First-principles data

ordered Al0.5Ga0.5P in P-4m2
functional: DFT-r2SCAN
mean atomic volume: 20.6 Å³/atom

MgZn4Te5 in R3m
functional: DFT-PBE
cell parameter a: 4.411 Å
length of lattice vector c: 54.24 Å
calculated density: 5.034 g/cm³
nearest-neighbor distance averaged over all atoms: 2.687 Å
minimum interatomic distance: 2.674 Å

GaAlO3(11-20) slab in R3c, 9.7 Å slab
functional: PBE+D3(BJ)
CBM depth below vacuum: 4.58 eV

MgZr2O5 in Cmcm, (001) surface, 5.2 Å film
functional: HSE06@PBE
calculated lowest direct band-gap energy E_dir: 5.342 eV

SrCaTi2O6(100) slab in I-42m, 5.5 Å slab
functional: DFT-r2SCAN
remark: doubtful: it includes the strain energy of another functional's geometry
specific surface energy: 0.97 J m-2

MoSTe in R3m, two-dimensional (2D) nanosheet, N = 2 layers
functional: PBE+D3(BJ)
remark: doubtful
CBM depth below vacuum: 3.29 eV

cubic TlI(110) slab, 14.9 Å slab
functional: DFT (LDA)
VBM depth below vacuum: 5.74 eV
measured: TlI (Cmcm): ionisation energy 5.6 eV (photoelectric emission)

LiBi in P4/mmm
functional: DFT-r2SCAN
mean atomic volume: 23.6 Å³/atom

B2NP in P3m1
functional: WC
electron effective mass: 0.41 m₀

δ-TiH2(111) slab in Fm-3m, 23.0 Å slab
functional: optB88-vdW
electron work function: 4.38 eV

WMoC(010) slab in Pna21, 9.1 Å slab
functional: optB88-vdW
remark: doubtful: it includes the strain energy of another functional's geometry
specific surface energy: 3.23 J m-2

Ga4TeSe2S in P3m1, neutral Ga antisite on the S site, 32-atom supercell
functional: DFT (LDA)
remark: doubtful: the moment doesn't fit the electron count, so bands are partly filled on this k-mesh
net spin magnetization integrated over the cell: 0.807 μB
largest atomic spin magnetic moment: 0.223 μB

ZnTlGaO4 in R3m
functional: DFT-PBEsol
formation energy: -1.37 eV per atom

ScHf3Al12 in P4mm, Ga substituting for Al (site 7 of 8), 1 in 24
functional: PET-MAD-S 1.6 (machine-learned potential)
substitution energy E_sub: 0.00 eV

FeSi-type RuSi in P213, neutral Ru vacancy, 32-atom cell, Ru-rich
functional: DFT (LDA)
energy of formation: 1.48 eV

ordered Ta0.5Nb0.5N in P-3m1, neutral N vacancy (next to 6 Nb), +1.2% biaxial strain in the (0001) plane, 32-atom supercell
functional: DFT-PBE
mean outward relaxation of the nearest neighbours around the defect: -0.007 Å
largest atomic shift in the host crystal: 0.039 Å

PtNiGa2 in P4/mmm, (110) surface, 6.4 Å film
functional: DFT (LDA)
electron work function: 4.91 eV

δ-GaSe in P63mc, two-dimensional (2D) nanosheet, N = 3 layers
functional: rev-vdW-DF2
CBM depth below vacuum: 4.41 eV
measured: GaSe (phase not stated): electron affinity 3.35 eV

Al2O3(010) slab in Pbcn, 4.8 Å slab
functional: PBE+D3(BJ)
VBM depth below vacuum: 6.20 eV

CdZnAsI(11-20) slab in R3m, 8.9 Å slab
functional: DFT-PBE
calculated band gap: 1.41 eV

Ag2AlInO4 in P-31m
functional: DFT-PBEsol
calculated density: 6.907 g/cm³
nearest-neighbor distance averaged over all atoms: 2.001 Å
cell parameter a: 5.333 Å
length of lattice vector c: 12.34 Å
mean In–neighbor distance (6 nearest neighbors): 2.163 Å
mean Al–neighbor distance (6 nearest neighbors): 1.946 Å

TiAl2 in Cmmm, (100) surface, 5.9 Å film
functional: r2SCAN+D3(BJ)-ATM
electron work function: 4.22 eV

ordered Mg0.5Zn0.5O(11-20) slab in P3m1, 8.2 Å slab
functional: DFT-PBEsol
remark: doubtful: it includes the strain energy of another functional's geometry
specific surface energy: 1.38 J m-2

MoGeSi in I4mm
functional: DFT-PBEsol
formation energy: -0.40 eV per atom